HSE06, intrinsic part, bands filled at 300 K run on Mg₈Ag (I4/mmm, No. 139) (remark: two meshes differ by 20) finished: HSE06 spin Hall conductivity with spin polarization parallel to the spin current = 9 ħ/e S/cm